PBEsol run on PtCuAl6 (P4/mmm) finished: density of states within about 0.2 eV of the Fermi energy = 0.394 states/eV per atom
rSCAN run on Ru2Cu (P-6m2), in the Ru2Rh lattice finished: density of states within about 0.2 eV of the Fermi energy = 0.683 states/eV per atom, spin polarisation of the electronic states near the Fermi level = 2.01 %, largest local magnetic moment (spin contribution) = 1.029 Bohr magnetons
HSE06 run on LaAuZn2Sn (I4mm) finished: density of states within about 0.2 eV of the Fermi energy = 0.349 states/eV per atom
PBEsol run on ScTiB4 (Immm) finished: density of states within about 0.2 eV of the Fermi energy = 0.226 states/eV per atom, modulus of rigidity (Hill average) = 240.4 GPa, Young's modulus (Voigt–Reuss–Hill average) = 535.1 GPa, intraband plasma frequency ωp (isotropic average) = 5.092 eV, ρ0λ averaged over transport directions = 11.95 10⁻¹⁶ Ω m², VRH Poisson's ratio = 0.113
TM run on Pd2Tl3 (P-3m1), biaxially strained by -2.4% in the (10-10) plane finished: density of states within about 0.2 eV of the Fermi energy = 0.289 states/eV per atom, E(ε) − E(0) = 10.62 meV/atom, average in-plane normal stress (+ tensile, − compressive) = -3.165 GPa
rMGGAC run on Co2ZnSn (Fm-3m), biaxially strained by +0.8% in the (110) plane (remark: doubtful: the run may have ended in a false, metastable or unconverged electronic or spin state) finished: density of states within about 0.2 eV of the Fermi energy = 0.533 states/eV per atom, average Fermi velocity = 5.596 10⁵ m/s, spin polarisation of the electronic states near the Fermi level = -18.23 %, largest local magnetic moment (spin contribution) = 0.885 Bohr magnetons
PBEsol run on NiAgCu3 (Imm2), (001) plane strained biaxially by +3%, remaining dimensions unchanged finished: density of states within about 0.2 eV of the Fermi energy = 0.479 states/eV per atom, E(ε) − E(0) = 22.52 meV/atom, average in-plane normal stress (+ tensile, − compressive) = 9.106 GPa
PBEsol run on ScNbRh4 (F-43m) finished: density of states within about 0.2 eV of the Fermi energy = 1.241 states/eV per atom, modulus of rigidity (Hill average) = 98.86 GPa, Young's modulus (Voigt–Reuss–Hill average) = 258.7 GPa, C11 = 321.1 GPa, C12 = 177.4 GPa, C44 = 122.4 GPa
LDA run on Ca3Mg (Pm-3m) finished: density of states within about 0.2 eV of the Fermi energy = 1.274 states/eV per atom, average Fermi velocity = 2.921 10⁵ m/s
LDA (VWN) run on BaZn2AgSi (I4mm) finished: density of states within about 0.2 eV of the Fermi energy = 0.401 states/eV per atom
HISS run on W2RuPt (Cmmm) finished: density of states within about 0.2 eV of the Fermi energy = 0.363 states/eV per atom, average Fermi velocity = 7.666 10⁵ m/s
HISS+SOC run on Zr3ScCd4 (I4mm), in the Zr3ScAu4 lattice finished: density of states within about 0.2 eV of the Fermi energy = 0.340 states/eV per atom
HSE06 run on AlGa (P-6m2) finished: density of states within about 0.2 eV of the Fermi energy = 0.366 states/eV per atom
LDA run on Pb5Ge3Si2 (R3m), on the lattice of Sn5Ge3Si2 (remark: doubtful) finished: density of states within about 0.2 eV of the Fermi energy = 0.418 states/eV per atom
LDA (VWN) run on Ba2SrIn2 (P-3m1) finished: density of states within about 0.2 eV of the Fermi energy = 0.794 states/eV per atom
r2SCAN run on NiCu4Sn (F-43m), in the AuCu4Sn lattice finished: density of states within about 0.2 eV of the Fermi energy = 0.597 states/eV per atom
WC run on Zr2MoAu (Fm-3m), on the lattice of Ti2MoAu finished: density of states within about 0.2 eV of the Fermi energy = 0.673 states/eV per atom, average Fermi velocity = 4.645 10⁵ m/s
r2SCAN-L run on BaPdAgZn (R3m) finished: density of states within about 0.2 eV of the Fermi energy = 0.421 states/eV per atom, average Fermi velocity = 5.675 10⁵ m/s
HSE06 run on Sc3GeO (Pm-3m), in the Sc3SnO lattice finished: density of states within about 0.2 eV of the Fermi energy = 0.881 states/eV per atom
HSE06 run on RuSi2 (Fm-3m) finished: density of states within about 0.2 eV of the Fermi energy = 0.624 states/eV per atom, average Fermi velocity = 6.571 10⁵ m/s
HSE06 run on Mo2CuAl (P4/mmm), in the Ti2CuAl lattice finished: density of states within about 0.2 eV of the Fermi energy = 0.396 states/eV per atom, average Fermi velocity = 5.999 10⁵ m/s
rSCAN run on Sn3Si6C (Imm2), under 4 GPa finished: density of states within about 0.2 eV of the Fermi energy = 0.116 states/eV per atom
LDA run on InGaSbP (P4/nmm) (remark: doubtful) finished: density of states within about 0.2 eV of the Fermi energy = 0.360 states/eV per atom
TM run on Mg2Si (P-62m) finished: density of states within about 0.2 eV of the Fermi energy = 0.237 states/eV per atom